Formula; Space group; Case; Functional; Remark; Result
ZrS2; -; V substituting for Zr in a sheet, 6.25% V; HISS; doubtful; "calculated widest gap near the Fermi level 1.843 eV; calculated gap between filled and empty levels 1.843 eV"
ZnPdY; P31m; -; TM; -; density of states within about 0.4 eV of the Fermi level 0.664 states/eV per atom
In3Al2PSb4; Cm; Ga substituting for In (site 2 of 3), 1 in 9; optB88-vdW; doubtful: it includes the strain energy of another functional's geometry; substitution energy -0.1 eV
AlCuV; I4mm; neutral vanadium-site vacancy, 27-atom cell, chemical potentials of the pure elements; HSE; doubtful: it includes the strain energy of another functional's geometry; formation energy 1.6 eV
Ga5PAs3Sb; Imm2; (010) surface, t_film = 4.0 Å; r2SCAN+D3(BJ); -; ionization energy 5.0 eV
HgCd3S3Se; Amm2; -; GW (G0W0@HSE06); -; "calculated widest gap near the Fermi level 1.379 eV; calculated gap between filled and empty levels 1.379 eV"
Cu2Mg5Ca; Immm; (010) surface, t_film = 8.2 Å; r²SCAN; doubtful; density of states within about 0.2 eV of the Fermi level 0.537 states/eV per atom
Mo3W2S9Se; -; neutral sulfur-site vacancy (site 8 of 9) in a sheet, 30-atom host supercell; HSE; doubtful; ionization energy 5.9 eV